First-principles data

HSE06 run on ordered Sr0.8Ca0.2Cl2 [Immm, orthorhombic] finished: magnetic moment per atom = 0.0 μB per atom
r2SCAN+rVV10 run on ZrGe16Si15S48 [P1, triclinic] finished: G = 12 GPa, E = 30 GPa
r2SCAN+U, scaled to measurement run on ordered Mg0.5Zn0.5TiO3 [R3, rhombohedral] finished: Mn²⁺ emission energy (r2SCAN+U) = 1.71 eV
DD-r2SCANH with spin-orbit coupling run on KNbOI4 [C2, monoclinic] finished: calculated bandgap = 1.7 eV
HSE06 run on Na2AgP [P63/mmc, hexagonal] finished: calculated smallest direct gap = 0.25 eV
r2SCAN run on V6CoGe [Pm-3, cubic] finished: largest atomic magnetic moment = 1.02 μB, net magnetization = 0.00 T, abs((N_↑ − N_↓)/(N_↑ + N_↓)) at EF = 0.00 %, E(lowest non-FM order) − E(FM) = -18 meV per magnetic atom
G0W0 from r2SCAN run on Sc2S3 [Fddd, orthorhombic] finished: calculated difference between the direct and fundamental G0W0 band gaps without excitonic effects = 0.03 eV
r2SCAN+rVV10 run on Li2NiOF2 [I4/mmm, tetragonal] finished: E_f = -2.5 eV per atom
r2SCAN run on Hf2TiN [Immm, orthorhombic], Al(i) finished: binding energy (BE) of one additional Al atom = -3.41 eV, intercalation voltage for one added Al atom = -1.14 V, volume occupied by a single inserted Al atom = 18.8 Å3, change in total magnetization of the cell upon insertion of one Al atom = 0.00 μB
r2SCAN+rVV10 run on CdGe2I6 [P-31m, trigonal], neutral V(Ge) finished: change in net magnetic moment per vacancy = 1.38 μB
r2SCAN run on Ni12SiAs3 [P4/mmm, tetragonal] finished: bulk modulus B0 = 208 GPa
GW (G0W0 from r2SCAN) run on Al2Ge2O7 [C2/c], start: r²SCAN finished: calculated bandgap = 7.0 eV
the study of a defect (r2SCAN+rVV10, against HSE06's band edges, with one trapped carrier's self-interaction removed) run on AgMg2InTe4 [I-42m, tetragonal], Cu(In) finished: E_form (mid-gap Fermi level, growth conditions favoring the defect) = 0.96 eV
r2SCAN+rVV10 run on Sc4SiS2 [Cmcm, orthorhombic] finished: volume per atom = 19 A^3/atom
r2SCAN run on Rh3Sn2Si [P1] finished: bulk modulus B0 = 125 GPa
derived from a search for surface states (r2SCAN) run on BaY2O4 [Pnma, orthorhombic] (remark: may differ on a face or cut of like energy) finished: semilocal Eg(surface)/Eg(bulk) = 86 %
r2SCAN+D4 run on Sb3SeS3 [P-1, triclinic] finished: magnetic moment per atom = 0.0 μB per atom
r2SCAN run on ZnBe2Te3 (010) surface [Cc, monoclinic] (remark: on (010), next to Te and Zn) finished: ΔE‡_diss from H2(g) (r²SCAN) = 1.209 eV, r2SCAN dissociative adsorption energy of H2 (adjacent fragments) = 1.09 eV, ETS(H2 dissociation, r²SCAN) = 1.21 eV
r2SCAN run on ScZrSb [I4/mmm, tetragonal], no spin finished: density ρ = 6.19 g/cm^3, crystal binding energy relative to isolated atoms = 4.92 eV per atom, DOS at the Fermi level = 1.077 per eV per atom
r2SCAN+rVV10 run on double perovskite Ba2LuSbO6 finished: density ρ = 7.60 g/cm^3, signed distance to the hull of all other phases (positive above) = -129 meV/atom, crystal binding energy relative to isolated atoms = 5.89 eV per atom
r2SCAN run on V2Mo2C3 [C2/m, monoclinic], Rh in dilute solid solution finished: E_sol(Rh_Mo) = 1.11 eV, Mo-site substitutional solution enthalpy of Rh at solute saturation = 1.46 eV, ΔV per Rh-for-Mo substitution = -0.1 Å3
r2SCAN run on Li3MgAl8 [P3m1, trigonal] finished: ΔE_OH* (r2SCAN) = -1.67 eV, E_ads(Cl) from r2SCAN = -1.93 eV, r2SCAN adsorption energy of Cl relative to that of OH = -0.26 eV
r2SCAN run on Bi7Ru16AsO48 [Cm, monoclinic] finished: magnetic moment per atom = 0.1 μB per atom
r2SCAN+rVV10 run on BaAgSn3 [I4mm, tetragonal] finished: G = 21 GPa, E = 56 GPa